Simulation summary

| Crystal | Space group | System | Functional | Remark | Result |
|---|---|---|---|---|---|
| Mo2C | R-3m, No. 166 | (11-20) slab, slab thickness = 8.9 Å | r²SCAN | - | density of states N(E) averaged over approximately E_F ± 0.2 eV 0.753 states/eV per atom |
| V3Cr3Ge2 | R32 | (10-10) surface, 7.5 Å film | HSEsol | - | density of states N(E) averaged over approximately E_F ± 0.2 eV 0.446 states/eV per atom |
| Ca3CuN2O | P4/mmm, No. 123 | (110) slab, slab thickness = 7.4 Å | r²SCAN | - | density of states N(E) averaged over approximately E_F ± 0.2 eV 0.610 states/eV per atom |
| MgPtAs | F-43m, No. 216 | - | vdW-DF-cx | - | density of states N(E) averaged over approximately E_F ± 0.2 eV 0.429 states/eV per atom; average Fermi velocity 7.058 10⁵ m/s |
| Pd5Ag4Zn | P4/mmm, No. 123 | (110) slab, slab thickness = 4.0 Å | rev-vdW-DF2 | - | density of states N(E) averaged over approximately E_F ± 0.2 eV 0.626 states/eV per atom |
| Au2AgZn | P4/mmm, No. 123 | (110) slab, slab thickness = 6.3 Å | r²SCAN | doubtful | density of states N(E) averaged over approximately E_F ± 0.2 eV 0.265 states/eV per atom |
| SrSn2Ge2 | P-3m1, No. 164 | - | PBEsol | - | density of states N(E) averaged over approximately E_F ± 0.2 eV 0.273 states/eV per atom |
| SrPtZn | P-62m, No. 189 | (10-10) slab, slab thickness = 6.3 Å | LDA | - | density of states N(E) averaged over approximately E_F ± 0.2 eV 0.332 states/eV per atom |
| HfNbCN | P3m1, No. 156 | (11-20) slab, slab thickness = 7.8 Å | r²SCAN | - | density of states N(E) averaged over approximately E_F ± 0.2 eV 0.472 states/eV per atom |
| La2SnO | - | (001) film, about 9 Å thick (on the ordered crystal's own axes), with Lu for the outermost La | r²SCAN | - | density of states N(E) averaged over approximately E_F ± 0.2 eV 0.234 states/eV per atom |
| W5Ag2 | C2/m, No. 12 | (100) slab, slab thickness = 9.2 Å | WC | - | density of states N(E) averaged over approximately E_F ± 0.2 eV 0.647 states/eV per atom |
| CaIrO3 | R-3, No. 148 | (0001) slab, slab thickness = 4.8 Å | PBEsol | - | density of states N(E) averaged over approximately E_F ± 0.2 eV 0.719 states/eV per atom; spin polarization ratio near the Fermi energy -44.34 %; largest on-site spin moment 0.497 Bohr magnetons |
| Pd6Sb2P | P-62m, No. 189 | (10-10) slab, slab thickness = 12.0 Å | PBEsol | - | density of states N(E) averaged over approximately E_F ± 0.2 eV 0.462 states/eV per atom |
| Hf2FeCu | P4/mmm, No. 123 | (110) slab, slab thickness = 4.4 Å | PBEsol | - | density of states N(E) averaged over approximately E_F ± 0.2 eV 0.978 states/eV per atom; largest on-site spin moment 0.000 Bohr magnetons |
| EuIrSn2 | Cmcm, No. 63 | - | HISS | - | density of states N(E) averaged over approximately E_F ± 0.2 eV 0.291 states/eV per atom; spin polarization ratio near the Fermi energy -5.21 %; largest on-site spin moment 6.953 Bohr magnetons |
| LaCu2SnSb | P4/nmm, No. 129 | (110) slab, slab thickness = 4.4 Å | BEEF-vdW | doubtful | density of states N(E) averaged over approximately E_F ± 0.2 eV 0.534 states/eV per atom |
| HfCu2Si2 | I4/mmm, No. 139 | - | HSE06 | - | density of states N(E) averaged over approximately E_F ± 0.2 eV 0.168 states/eV per atom |
| η-Mn3N2 | - | (110) slab, slab thickness = 4.0 Å | HSEsol | not the ground state | density of states N(E) averaged over approximately E_F ± 0.2 eV 0.207 states/eV per atom; spin polarization ratio near the Fermi energy 99.97 %; largest on-site spin moment 3.935 Bohr magnetons |
| AuAgSn2 | P21/m, No. 11 | (010) slab, slab thickness = 4.3 Å | BEEF-vdW | - | density of states N(E) averaged over approximately E_F ± 0.2 eV 0.459 states/eV per atom |
| CaRh2Si2 | I4/mmm, No. 139 | - | rVV10 | - | density of states N(E) averaged over approximately E_F ± 0.2 eV 0.340 states/eV per atom |
| Zr2PtGe2 | C2/m, No. 12 | (100) slab, slab thickness = 8.9 Å | r²SCAN | - | density of states N(E) averaged over approximately E_F ± 0.2 eV 0.645 states/eV per atom |
| Ba3As | R-3m, No. 166 | (11-20) slab, slab thickness = 9.2 Å | HSE12s | - | density of states N(E) averaged over approximately E_F ± 0.2 eV 0.905 states/eV per atom |
| Sr3InO | P63/mmc, No. 194 | (11-20) slab, slab thickness = 10.9 Å | mBEEF | - | density of states N(E) averaged over approximately E_F ± 0.2 eV 0.802 states/eV per atom |
| TiTaW2 | Imm2, No. 44 | (010) slab, slab thickness = 4.5 Å | PBEsol | - | density of states N(E) averaged over approximately E_F ± 0.2 eV 1.255 states/eV per atom |